With r2SCAN+rVV10, we obtain for OH adsorbed on hydroxylated α-Al2O3(0001), with 5.1 terminal OH and 5.1 bridging OH per nm² (coverage 0.73 × 10¹⁴ cm⁻², molecular state) (remark: the gap nearly closes, so it's sensitive to the cell and method; at best metastable, as a reacted form is lower in r2SCAN+rVV10; a bond of the surface opens) a length of the shortest adsorbate-to-surface O-Al bond of 1.75 Å, a d_min(H···O) for O-H···O hydrogen bonds donated by the surface of 1.75 Å and a largest change in d(O–H) from the free to the adsorbed molecule of -0.018 Å.

With RPBE//rev-vdW-DF2, we obtain for dissociation of adsorbed Si(CH3)(CHCH2) into adsorbed SiCH3 and CH2CH on Al/Cu-terminated η2-CuAl(001) (axis setting b < c < a) an activation energy from the adsorbed reactant of 0.99 eV.

Calculations on N on As's site next to interstitial H in zinc-blende GaAs (F-43m) (net spin 0 μB at charge +1 and 1 μB at charge 0) with r²SCAN (remark: such barriers missed their lab check, and real ones can be far lower) yield a ΔE_b for electron capture, q = +1 (classical, from potential energy curves along the configuration coordinate) of 0.01 eV, a Marcus barrier for electron capture in charge state +1 of 0.01 eV and a Marcus-theory energy barrier to hole capture, initial charge 0 of 0.08 eV.

Calculations on V(B)-H(i) in BN (F-43m, #216) (charge 0, spin 1, about C3v symmetry, nucleus: N with 3 B at 1.51 to 1.53 Å, with the most spin, mean of 3 alike) with r2SCAN on HSE06 geometries yield a ¹⁴N quadrupole coupling constant e²qQ/h of 1.46 MHz and an integrated spin magnetization in the atom's Voronoi volume of 0.491 electrons.

With r2SCAN-D4/SMD//B3LYP-D4, we obtain for the reaction H2O + SiH2(OH)(GeH3) → SiH(OH)2(GeH3) + H2 in aqueous solution (1 M undissociated species in pure water, implicit solvent only) (remark: checked against only a few measurements) a reaction Gibbs energy Δ_rG at 25 °C of -85.0 kJ mol⁻¹.

Calculations on substitutional gallium (Ga_Al) near the interface in an amorphous Al2O3-on-InGa3Zn2O8 stack, both layers amorphous (1.2 Å into the amorphous Al2O3 from interface 2, at a site bonded to 4 O, Fermi level at the VBM of amorphous InGa3Zn2O8, against α-Ga and fcc Al) with r²SCAN (remark: one site in one model; includes a wider rearrangement of the stack; not checked against measurements) yield a ΔE_f, charge state 0 of 2.99 eV.

Calculations on a threefold-coordinated Ge atom with one dangling bond and three Ge neighbours, near the interface between HfO2 and Ge(001) (0.7 Å into the Ge from interface 2, the lower (001) face of Ge against HfO2, total charge 0, reaction: among the atoms of Ge• + HCl, a step that breaks Ge-Ge, Hf-O and O-H and forms Ge-H and Hf-Cl) with r2SCAN+rVV10 (remark: one path at one site in one model; a more direct path may be much lower; more than one step, with one saddle converged; r2SCAN's zero-point terms may not suit the hybrids; not checked against measurements) yield a transition-state energy relative to the isolated neutral dangling bond and gas-phase HCl of 0.14 eV.

Calculations on the aqueous [Bi(H3SiO4)2(H2O)3]⁺ ion (roughly square pyramidal, singlet, ligand bound by 2 O, protonated at O ×6; ligand, in any protonation state: silicate) with ωB97M-V/SMD//B3LYP-D4 with no outer waters yield a lowest Bi–O(L) Wiberg bond order of 0.57, a max. Wiberg bond order Bi···O (ligand) of 0.60, a lowest Bi–O(H2O) WBI of 0.16 and a maximum Bi–OH₂ Wiberg bond index of 0.27.

Calculations on an In atom (with a share of the trapped electrons; neighbours O at 2.14, 2.14, 2.17 and 2.20 Å; nearest metal Ga at 2.76 Å; 1.41 Å from the defect) at an O vacancy (charge 0; the missing O was bonded to 2 In, 1 Ga and 1 Zn; nearest metals In at 1.4 Å, Ga at 1.7 Å, In at 2.5 Å, Zn at 2.6 Å and In at 3.5 Å) in non-crystalline In–Ga–Zn oxide with [In]:[Ga]:[Zn] = 10:1:1 with LAK ΔSCF on r2SCAN geometries (remark: not checked against measurements; a learned potential made the glass) yield an In 3d core-level binding energy shift relative to the In average in the defect-free film of -0.68 eV.

Calculations on a Ge(N) center in niobium nitride (Nb4N3) (I4/mmm, #139) (most favorable crystallographically distinct site) with PBEsol on r2SCAN geometries (remark: not checked against measurements) yield a solution energy of Ge relative to bulk Ge and N2 of 6.02 eV.

With RPBE//rev-vdW-DF2, we obtain for the reaction Ru(Me-amd)2(CO)2* → Ru(Me-amd)2(CO)* + CO* on Al-terminated RuAl(100) precovered with 1.9 Me-amd per nm² (1.61 nm² cell, Me-amd: N,N'-dimethylacetamidinate) (remark: DFT didn't follow the whole path; the reactant is unbound in this method, so this means little) an activation energy from the adsorbed reactant of 1.17 eV.

With optB88-vdW//rev-vdW-DF2, we obtain for the reaction Rh(EtCp)(chd)* → Rh(cyclo[C(CHCH3)CHCHCHCH])(chd)* + H* on Rh(211) precovered with 1.1 (EtCp) per nm² (1.78 nm² cell, chd: 1,3-cyclohexadiene) (remark: the same calculation in rev-vdW-DF2 missed its lab check on clean surfaces' barriers; DFT didn't follow the whole path; it binds differently on the clean surface) an E_TS(covered) − E_TS(clean), both relative to the gas phase of 0.21 eV.

Calculations on an Au(i) center in ordered GeSe0.25S0.75 (P-1, #2) (atomically ordered alloy) with HSE (remark: a lower state may be missing; spin-orbit coupling matters here, and is left out; less sure for a partly filled d or f shell; this method missed its lab check) yield an E(+1/-1) - E_VBM of 1.10 eV and an E_CBM - E(+1/-1) of 0.54 eV.

Calculations on Sc-substituted Zn0.67Mg0.33O in the zinc blende structure, 8.33% of cation sites, charge-balanced by empty cation sites (4.17% of cation sites) (zero stress, one Zn26Mg16Sc4O48 special quasirandom structure (SQS)) with r2SCAN+rVV10 yield an O effective coordination number of 3.8 and a mean bond length around O of 1.968 Å.

Calculations on Ge(100)-(2×1), with one OH and one H on each dimer, and every OH on the same side of the row, after replacing 0.8 OH per nm² by F (1.28 nm² cell) with RPBE//r2SCAN+rVV10 (remark: r2SCAN+rVV10 missed its lab check on level shifts) yield a change in vacuum level on surface modification, aligned to the potential in the slab interior of 0.25 eV.

Calculations on Ta(Hf)-Y(Zr) in ordered Hf0.5Zr0.5O2 (Pc, #7) (polar orthorhombic phase, Hf and Zr in alternate (001) planes, charge +1, spin 1/2, about C1 symmetry, nucleus: O with 2 Hf at 2.09 to 2.13 Å, 1 Zr at 2.20 Å and 1 Y at 3.02 Å, 2.7 Å from the atom with the most spin) with r2SCAN on HSE06 geometries (remark: a lower, rearranged state exists) yield a ¹⁷O quadrupole coupling constant of 0.87 MHz and an integrated spin magnetization in the atom's Voronoi volume of 0.068 electrons.